monoclinic (P21/c) Hf0.5Zr0.5O2 with S on 3.12% of the anion sites, fully relaxed, single Hf16Zr16O62S2 SQS by r²SCAN+rVV10 -> S effective coordination number 3.6, mean bond length of sulfur atoms 2.526 angstrom